At the DFT-PBEsol level, Ga$_{8}$As$_{7}$S [#8] (two dopants in close proximity) shows a shortest distance between the two S atoms of 4.947 Å.

At the DFT-PBEsol level, Ag$_{8}$Br$_{2}$SI$_{5}$ [#8] (two dopants in close proximity) shows a shortest distance between the two S atoms of 4.353 Å.